We ran ωB97M-V//ωB97X-D3(BJ) on gaseous [AlMe2Cl]2 (name: chlorodimethylaluminium dimer) and found that its portion of the attached electron's MO in the rearranged anion not spanned by the occupied free-atom shells is 11 % and its RMS radius of the excess-electron orbital in the rearranged anion is 2.2 angstrom.

When interstitial C in a stack of amorphous SiO₂ between Ru(0001) electrodes with 1.1 more O per nm² (interface 1, 1.0 Å from the electrode's surface plane, 10.5×10¹³ /cm²) is calculated with LAK (remark: one site in one model; not checked against measurements), the formation energy at the electrode's Fermi level (against graphite) is 0.19 eV.

When a surface Hf atom (bonded to 5 O, and to F of the adsorbate; 2.0 Å below the adsorbate-free surface's top heavy atom) beside reacted NF3 (split into FN (on O) and 2 × F (on Hf)) on hydroxyl-covered monoclinic HfO₂(1̄11) with OH densities of 2.3 nm⁻² (terminal) and 2.3 nm⁻² (bridging) (coverage 0.76 × 10¹⁴ cm⁻²) is calculated with r2SCAN+rVV10 (remark: other products may be lower), the shortest Hf–O bond is 1.95 angstrom, the maximum bond distance r_max(Hf–O) is 2.24 angstrom and the hafnium–fluorine bond distance to the adsorbate is 2.19 angstrom.

We ran ωB97M-V//ωB97X-D3(BJ) on the gas-phase dissociative ionization e⁻ + RuO(OH)2 → Ru(OH)2⁺ + O + 2 e⁻ (remark: not checked against measurements; a ground state's spin is unsure) and found that its 0 K thermochemical threshold energy is 13.15 eV.